Al substituted for Mo at the coincidence interface of tetragonal MoSi₂(110) and the Ru(0001) surface, most stable site, one solute atom per 1.24 nm², matched at 7:19 surface cells, rotated by 4.2°, Ru strained by 1.6% and 1.3% by r2SCAN meta-GGA (remark: an idealized interface, with no sites tried inside the Ru; a lower structure may exist; a lower, rearranged form isn't counted) -> d_min(Al-Ru) at the Al solute 2.51 Å, d_min(Al-Si) at the Al solute 2.60 Å, d_min(Al-Mo) at the Al solute 3.08 Å, Bader charge on the Al solute atom 1.96 e, site volume of the Al solute from Voronoi tessellation 14.1 Å3